Calculated properties

We ran RPBE on tetragonal tantalum trialuminide (I4/mmm) (D0₂₂ type, tensile loading along [001] superimposed on 4 GPa hydrostatic pressure held fixed, remaining stresses relaxed, stress and strain referred to the pressurized reference state) (remark: past the first instability in r2SCAN) and found that its σ_true (tension, ε = 32.5%) is 31.4 GPa.
We ran RPBE//rev-vdW-DF2 on the reaction Si2H6* → 2 SiH3* on Mo(321) precovered with 10.8 F per nm² (1.11 nm² cell) (remark: an adsorbate has partly split; an adsorbed state may be short-lived; it may split as it lands; the layer rearranges into a higher form than its reference, and a lower one may exist; the barrier may be too low, as DFT didn't follow the whole path; the reactant is unbound in this method, so this means little) and found that its reaction barrier measured from the adsorbed reactant is 0.76 eV.
We ran HSE06 hybrid DFT on the Lu-Sc pair (Lu_Hf–Sc_Hf) in monoclinic hafnium oxide (P2_1/c) (charge -1, spin 1/2, about C1 symmetry, nucleus: O with 2 Hf at 2.03 to 2.12 Å and 1 Sc at 2.06 Å, 2.73 Å from the atom with the most spin) (remark: this charge is never the stable one) and found that its isotropic hyperfine interaction with the oxygen-17 nucleus is -10.7 MHz, its electron–nuclear dipolar coupling constant T for ¹⁷O (A∥ = A_iso + 2T) is -9.70 MHz, its e²qQ/h for ¹⁷O is -1.06 MHz, its EFG asymmetry parameter η is 0.60, its Voronoi spin population of the atom is 0.056 electrons and its site-projected net spin of s character (PAW sphere) is 0.002 electrons.
We ran binary-encounter-Bethe (BEB) theory on Hartree-Fock orbitals with an ωB97M-V threshold on gaseous Cu(acac)(py) (name: (acetylacetonato)(pyridine)copper) (remark: not checked against measurements; its ionization threshold is unsure) and found that its total electron-impact ionization cross section at 50 eV is 25.4 Å², its total electron-impact ionization cross section at 70 eV is 28.0 Å², its total electron-impact ionization cross section at 100 eV is 28.3 Å², its total electron-impact ionization cross section at 200 eV is 24.1 Å², its total electron-impact ionization cross section at 500 eV is 15.1 Å² and its total electron-impact ionization cross section at 1000 eV is 9.46 Å².
We ran HISS on Ti on Zr's site in monoclinic ZrO2 (P21/c) (net spin 0 μB at charge 0 and 1 μB at charge -1) (remark: the host also self-traps holes; such values missed their lab check) and found that its E_em^vert (h⁺ capture, initial q = -1) is 2.77 eV and its E_opt (vertical), hole photoionization to the valence band from charge 0 is 5.09 eV.
When the aqueous conversion of [Ti(C2O4)3]²⁻ (distorted octahedral, singlet, ligand bound by 6 carboxyl O) to [Ti(C2HO4)(C2O4)2(OH)]²⁻ (octahedral, singlet, ligand bound by 5 carboxyl O, protonated at carboxyl O) (balanced by liquid water; ligand, in any protonation state: oxalate) is calculated with LC-ωPBE-D3(BJ)/SMD//B3LYP-D4 with no outer waters (remark: not checked against measurements), the standard Gibbs free energy change at 25 °C is 23.6 kJ mol⁻¹.
When a Si vacancy with N in place of C beside it near the interface of SiO2 on the polar faces of 4H-SiC (3.2 Å into the 4H-SiC from its (0001) silicon-face interface with SiO2 (interface 1)) is calculated with HSE06 hybrid DFT (remark: one site in one model), the total spin magnetization in charge state -2 is 1 μB and the max. Hirshfeld spin per atom (C, q = -2) is 0.54 μB.
We ran HSE06 hybrid DFT on the B-Li pair (B_Si–Li_i) in α-quartz silica (charge -1, spin 1/2, about C1 symmetry, nucleus: O with 2 Si at 1.59 to 1.66 Å, 1.66 Å from the atom with the most spin) (remark: this charge is never the stable one) and found that its isotropic hyperfine interaction with the oxygen-17 nucleus is -25.1 MHz, its electron–nuclear dipolar coupling constant T for ¹⁷O (A∥ = A_iso + 2T) is -3.21 MHz, its e²qQ/h for ¹⁷O is -5.49 MHz, its EFG asymmetry parameter η is 0.37, its Voronoi spin population of the atom is 0.025 electrons and its site-projected net spin of s character (PAW sphere) is 0.003 electrons.
We ran HSE06 on r2SCAN geometries on an O atom (bonded to 3 In at 2.08 to 2.26 Å) in amorphous indium gallium zinc oxide with an atomic ratio of In:Ga:Zn = 3:1:1 (undefected host, quenched structure no. 5) (remark: such values missed their lab check; a learned potential made the glass) and found that its ¹⁷O quadrupolar coupling constant C_Q is -4.24 MHz.
We ran ωB97X-D3(BJ) on the reactant complex of the gas-phase oxidative addition CuCp + CH3OH → CuH(CH3O)Cp (singlet) and found that its entropy relative to the separated reactants at 298 K and 1 bar is -125.3 J/(mol K) and its Hirshfeld charge of the first reactant fragment is -0.17 e.
We ran HSE06+D3(BJ)//r2SCAN+rVV10 on a 4-atom Mo cluster on clean h-La2O3(0001) (most favorable adsorption geometry found, cluster unreacted with the surface) (remark: the same calculation in r2SCAN+rVV10 missed its lab check; a much lower form may have been missed; the flat form isn't level) and found that its E_b/n relative to isolated adatoms (positive = attractive) is 2.05 eV, its E_b/n relative to isolated gas-phase atoms (positive = bound) is 3.14 eV and its splitting energy into 2-atom + 2-atom adsorbed clusters is 2.82 eV.
We ran rev-vdW-DF2 on Si2H6(ads) → 2 SiH3(ads) on NiSi2(111) (Si-terminated) with a preadsorbed Ni coverage of 15.6 nm⁻² (simulation cell of 1.15 nm² in the surface plane) (remark: this method missed its lab check on clean surfaces' barriers; the surface itself rearranges) and found that its reverse reaction barrier with respect to separately adsorbed products is 1.35 eV and its transition-state energy referenced to the vapour-phase reactant is -2.30 eV.
When gaseous Ni(OH)(dmap) (name: (1-dimethylamino-2-propoxo)(hydroxo)nickel) is calculated with binary-encounter-Bethe (BEB) theory on Hartree-Fock orbitals with an ωB97M-V threshold (remark: not checked against measurements; its ionization threshold is unsure), the total electron-impact ionization cross section at 70 eV is 19.3 Å², the total electron-impact ionization cross section at 100 eV is 19.7 Å², the total electron-impact ionization cross section at 200 eV is 16.8 Å², the total electron-impact ionization cross section at 500 eV is 10.6 Å² and the total electron-impact ionization cross section at 1000 eV is 6.60 Å².
When C on O's site near the interface of amorphous Al2O3 on bixbyite In2O3(001) (0.4 Å into the amorphous Al2O3 from interface 1) is calculated with r2SCAN meta-GGA (remark: one site in one model; shallow levels aren't counted; the defect moves or rebonds away from this site; includes a wider rearrangement of the stack), the q_stable (E_F = E_VBM of bixbyite In2O3) is 6 e and the thermodynamically stable charge state q at E_F = E_c of bixbyite In2O3 is 4 e.
When the band of the O-H stretch of OH bonded to Ga (2 modes per cell) at the reacting site before the step O-H* + O-AlCl2* → (O)2AlCl* + HCl (earlier: AlCl3 monomer binds at O-H and loses Cl as HCl) on a-InGaZnO4 terminated by OH at an areal density of 6.9 nm⁻² (lateral cell size 1.2 nm²) is calculated with r2SCAN+rVV10 (remark: one small patch, and a learned potential made the glass; other bonds also changed, which the equation doesn't show), the average bond length for the stretching mode is 0.962 Å and the Cartesian interatomic force constant along the bond is 49.9 eV/Å².
We ran r2SCAN+rVV10//rev-vdW-DF2 on chd adsorbed on Ru(0001) precovered with 11.8 F per nm² (1.02 nm² cell, chd: 1,3-cyclohexadiene) (remark: the same calculation in rev-vdW-DF2 missed its lab check on clean surfaces; includes a transfer of charge that depends on the cell, and is probably overstated) and found that its E_ad (negative = bound) is -1.24 eV.
We ran PBEsol on HSE06 geometries on the Sn-O pair (Sn_Ga–O_i) in beta-gallium oxide (C2/m) (charge 0, spin 1/2, on the Ga site with 6 O at a mean 2.00 Å, about C1 symmetry, nucleus: Ga with 5 O at 1.86 to 2.01 Å, 2.01 Å from the atom with the most spin) (remark: this charge is never the stable one; the isotropic part lacks core polarization) and found that its isotropic hf interaction constant a of ⁶⁹Ga is -64.7 MHz and its axial hyperfine coupling constant b of ⁶⁹Ga (with A∥ = a + 2b) is -0.97 MHz.
When the removal of one surface atom as GeO(g) on O/Si0.5Ge0.5(100)-p(2×2) (buckled dimers) at 6.5 O nm⁻², from the clean surface (lateral cell area of 1.23 nm²) is calculated with RPBE//r2SCAN+rVV10 (remark: not checked against measurements; a rebuilt layer, which a real surface needn't reach; an upper bound; one random arrangement of the alloy), the energy of removal at the most favourable site found, using surface ligands where any are needed is 3.08 eV.
We ran r2SCAN meta-GGA on H_i defect in amorphous In-Sn-Zn oxide, cation ratio In:Sn:Zn = 1:1:1 (averaged over O sites coordinated by 3 In) (remark: a learned potential made the glass; not checked against measurements) and found that its relative energy with respect to the average oxygen site, charge +1 is -0.26 eV.
We ran HISS + transition-state theory with a kT/h prefactor on a regular Si-O bond near the Si4O5N2/Si(001) interface (1.4 Å into the amorphous Si4O5N2 from interface 1, total charge 0, reaction: among the atoms of Si-O + H2O, a step that breaks O-H and forms Si-O and O-H) (remark: one path at one site in one model; a more direct path may be much lower; an end point may not be fully relaxed; not checked against measurements) and found that its log10 of the ZPE-corrected forward rate constant in s⁻¹ at 125 °C is -11.1, its log10 of the ZPE-corrected forward rate constant in s⁻¹ at 400 °C is -1.1, its decadic logarithm of the ZPVE-corrected rate constant of the reverse reaction in s⁻¹ at 125 °C is -0.7 and its decadic logarithm of the ZPVE-corrected rate constant of the reverse reaction in s⁻¹ at 400 °C is 5.1.
We ran LAK on r2SCAN geometries on an O atom (bonded to 1 In and 2 Ga; 2.98 Å from the defect) at interstitial H (charge -1; as H on metal; nearest metals Ga at 1.7 Å, In at 2.1 Å, Zn at 3.5 Å, Ga at 3.6 Å and Ga at 3.8 Å) in amorphous indium gallium zinc oxide with an atomic ratio of In:Ga:Zn = 1:2:1 (remark: such values missed their lab check; a learned potential made the glass; usually not the lowest form at this charge; includes a lasting rearrangement of the glass) and found that its ¹⁷O quadrupolar coupling constant C_Q is 5.47 MHz.
We ran GGA-PBEsol on the band of the bend of SiH bonded to Ge and two Si (2 modes per cell) at the reacting site after the step AsH3(g) → AsH2* + H* (at two bonded surface atoms (bare Ge and bare Ge)) on H-terminated Si(110) (apart from the reaction site) (lateral cell size 1.3 nm²) (remark: the product may have lower forms) and found that its intensity-weighted average harmonic wavenumber is 591 cm⁻¹.
When an O atom (neighbours Ga at 1.93 Å (which has 5 O), Ga at 1.95 Å (4 O), Zn at 2.01 Å (4 O), Zn at 2.22 Å (4 O); 2.64 Å from the defect) at an O vacancy (charge 0; the missing O was bonded to 1 Ga and 3 Zn; nearest metals Zn at 1.4 Å, Zn at 1.8 Å, Zn at 2.1 Å, Ga at 2.2 Å and Ga at 3.5 Å) in non-crystalline Ga-Zn oxide of metal composition Ga:Zn = 1:1 is calculated with HSE06 on r2SCAN geometries (remark: such values missed their lab check; a learned potential made the glass), the ¹⁷O quadrupolar coupling constant C_Q is -2.41 MHz and the EFG asymmetry parameter η is 0.68.
When the reaction P-O + H2S → P-SH + H-O of one molecule with one P-O bond in B- and P-doped silica glass with B:P:Si = 3:2:14 (simulated as Si28B6P4O75) (at one 1.57 Å bond picked for a low transition state and for a low product, with the attacked P bonded to 4 O, and the leaving O to 1 P and 1 Si at an angle of 151° to the bond, before the molecule comes) is calculated with r2SCAN+rVV10 (remark: the glass is a bond-switching model), the Bader charge on P at the site of attack is 3.77 e and the Bader charge of the leaving oxygen is -1.60 e.
When a free-standing 1.51 nm diameter [001] nanowire of orthorhombic titanium disilicide (Cmcm) (periodic Ti15Si30 cell of 45 atoms, current parallel to the wire, at 300 K) is calculated with r2SCAN meta-GGA (remark: not checked against measurements; magnetic here, unlike the bulk, perhaps spuriously), the Sharvin conductance is 5.20 G₀, the Sharvin conductance per unit cross section G_Sh/A is 0.225 ×10¹⁵ S/m², the bulk-normalized ballistic conductance per area is 0.601, the σ/σ_bulk (same constant τ) is 0.329 and the relative contribution of the majority spin channel to the total ballistic conductance is 50 %.
When S at the N position (S_N) in gallium nitride (charge +1, C3v symmetry, local vibrational mode: the 2nd highest of 2, 2-fold degenerate, in a phonon gap) is calculated with r2SCAN meta-GGA (remark: its lab check passed, but had no case like this), the harmonic isotope shift for ³²S → ³⁴S at the S atom of the defect is -9.2 cm⁻¹.
We ran rev-vdW-DF2 on the reaction dmap* → CH3N(CH3)CH2C(CH3)O* + H* on Ni/Si-terminated NiSi(111) precovered with 10.4 O per nm² (1.16 nm² cell, dmap: 1-dimethylamino-2-propoxide) (remark: the layer has a lower arrangement that the search missed; the surface itself rearranges; counts from the reactant's rearranged layer; the search may have missed a lower arrangement of the layer; may include a further rebuilding of the surface) and found that its ΔE_ZPE‡ for the forward reaction is -0.24 eV.
We ran BEEF-vdW on rev-vdW-DF2 geometries on an ordered monolayer of the carboxylic acid C11H5F17O2 (R-COOH → RCOO* + ½ H2, R = 1H,1H,2H,2H-perfluorodecyl) on adsorbate-free Ag(111) surface (surface density 2.32 molecules per nm², 1 in each cell) (remark: not checked against measurements) and found that its SAM formation energy per molecule vs the unfunctionalized surface and gas-phase precursor (negative if exothermic) is -0.67 eV and its Φ_bare is 4.65 eV.
We ran RPBE on rescaled r2SCAN geometries on a free-standing 0.93 nm diameter [100] nanowire of tetragonal ditungsten nitride (I4_1/amd) (24-atom W16N8 repeat unit) (remark: not checked against measurements) and found that its energy per atom relative to the bulk crystal at 0 K is 0.720 eV atom⁻¹ and its energy relative to bulk, normalised to the nominal surface area (T = 0 K) is 2.17 J/m^2.
When F-43m BAs containing 5.7×10²⁰ cm⁻³ of Si_B defects (1.56% of B sites) (ordered neutral dopants, r2SCAN lattice parameters of the pristine host, site symmetry -43m) is calculated with r2SCAN meta-GGA (remark: not checked against measurements), the mean bond distance between the silicon atom and its first neighbours is 2.272 Å, the distance of Si from the ideal lattice position is 0.00 Å and the average first-shell distance around the replaced atom in the undoped lattice is 2.072 Å.
We ran HSE06 ΔSCF on a Si atom (bonded to 4 Si at 2.34 to 2.36 Å; 3.8 Å from the defect's centre; 6.5 Å into the Si from the other interface) at a Si vacancy (charge -1; spin moment 1 μB; 8.6 Å into the Si from the interface) in a stack of SiO2 on Si(110) (remark: atoms' shifts narrowly missed their lab check; one small model of the interface; the mean of any spin-split line; the frozen core made Si's shifts 12% too large in test molecules) and found that its defect-induced shift in the Si 2p binding energy of the same atom is -0.45 eV.
When AlI3 adsorbed on Al-terminated θ-CuAl2(001) precovered with 1.1 iPr-amd per nm² (1.83 nm² cell, iPr-amd: N,N'-diisopropylacetamidinate) is calculated with optB88-vdW//rev-vdW-DF2 (remark: the same calculation in rev-vdW-DF2 missed its lab check on clean surfaces; the surface itself rearranges), the E_ad (negative = bound) is -2.60 eV.